Computed values

Calculations on an ordered monolayer of the thiol C11H22S (R-SH → RS* + ½ H2, R = undec-10-enyl) on bare Cu(100) (4.51 molecules per nm², 2 per cell) with BEEF-vdW on rev-vdW-DF2 geometries (remark: not checked against measurements) yield a bare-substrate work function of 4.73 eV.
With optB88-vdW on rev-vdW-DF2 geometries, we obtain for an ordered monolayer of the thiol C12H23F3S (R-SH → RS* + ½ H2, R = 12,12,12-trifluorododecyl) on clean NiAl(110) surface (grafting density 3.46 molecules/nm², 2 per simulation cell) (remark: not checked against measurements; noisy by about 0.05 eV) a bare-substrate work function of 4.88 eV.